spinel cadmium aluminate by GGA-PBEsol => cell volume per atom 11 Å³/atom
Al2Te2BrI in P1 by r2SCAN+D3(BJ) => electron effective mass m* 0.38 m₀
Ru2BaGe2 in Fddd by GAM => density of states within about 0.2 eV of the Fermi energy 0.293 states/eV per atom
TaIr5Al4 in P4/mmm, Nb substituting for Ta, 1 in 4 by r2SCAN meta-GGA => substitutional energy 0.0 eV
Sc2Te3 (scandium(III) telluride) in C2/m, (010) surface, 12.2 Å thick by DFT-LDA (remark: doubtful: it includes the strain energy of another functional's geometry) => specific surface energy 0.5 J/m²
InCaO2Cl in C2/m by r2SCAN meta-GGA => formation energy from the elements -2.4 eV per atom
Mo2C in R-3m, (11-20) surface, 5.9 Å film by HISS (remark: doubtful: it includes the strain energy of another functional's geometry) => specific surface energy 3.5 J/m²
Ga4PdLa in Cmcm by PET-OMat-S (machine-learned potential) => Voigt–Reuss–Hill shear modulus 34.71 GPa, VRH-averaged elastic modulus E 89.57 GPa, ν_VRH 0.290, longitudinal sound velocity vl (polycrystalline) 4.011 km s⁻¹, transverse elastic wave velocity in the polycrystal 2.180 km s⁻¹, Debye temperature from elastic wave velocities 267.4 K
Al5Sb3Te3 in Pm by HLE17 => computed widest DOS gap near the Fermi level EF 1.156 eV, computed energy gap between occupied and unoccupied states 1.156 eV
ordered CdS0.4Se0.6 in I-4m2, V_Cd⁰ (next to 4 Se), 30-atom cell, chemical potentials of the pure elements by r2SCAN meta-GGA => ΔEf 4.0 eV
In3Ga3As2Sb4 in Pmm2, Cd substituting for Ga (site 1 of 3), 1 in 6 by optB88-vdW (remark: doubtful: it includes the strain energy of another functional's geometry) => substitutional energy 0.5 eV
SnAu2Y2(101) surface in P4_2/mnm, 10.7 Å thick by r2SCAN meta-GGA => density of states within about 0.2 eV of the Fermi energy 0.567 states/eV per atom
SnAg2BeSe4(100) surface in I-4, 8.8 Å thick by GGA-PBEsol => electron affinity (EA) 4.0 eV
stannite CZTS, Be_Zn, 1/4 substitution by r2SCAN meta-GGA => substitutional energy -0.2 eV
Hf3Zr2S9Te, N substituting for S (site 3 of 9) in a sheet, 1 in 18 by optB88-vdW (remark: doubtful) => work function φ 6.2 eV
ordered In0.4Ga0.6Sb in F222, Se_Sb (next to 4 In and 2 Sb), 1/15 substitution by r2SCAN meta-GGA => lattice parameter a 3.218 angstrom, cell length b 7.847 angstrom, c 39.69 angstrom, average nearest-neighbor distance at the 6-coordinate dopant site 3.056 angstrom, relative change in mean atomic volume -0.266 %